Simulation summary

reaction MoCp(CO)2(NO)* + O* → Mo(cyclo[CCHCHCHCH])(CO)2(NO)* + OH* on Mo(110) precovered with 4.6 O per nm², lateral cell area: 1.75 nm²
functional: optB88-vdW//rev-vdW-DF2
remark: the same calculation in rev-vdW-DF2 missed its lab check on clean surfaces' barriers; the barrier may be too high, as the path starts above the reactants' lowest state
E_a relative to separately adsorbed reactants: 2.95 eV

HF* + O* -> OH* + F* step on the Rh(100) slab
functional: r2SCAN+rVV10//rev-vdW-DF2
remark: the same calculation in rev-vdW-DF2 missed its lab check; a lower minimum lies just before the saddle; the saddle is mainly another motion than the bond's breaking; the top lies below the separated reactants or products
E_a relative to separately adsorbed reactants: -0.05 eV

the reaction Ir(CH2CHCHCH2)(Cp)* + O* → Ir(CH2CHCCH2)(Cp)* + OH* on Ir(211) precovered with 7.7 O per nm², 1.82 nm² cell
functional: rev-vdW-DF2
remark: this method missed its lab check on clean surfaces' barriers
E_a relative to separately adsorbed reactants: 1.23 eV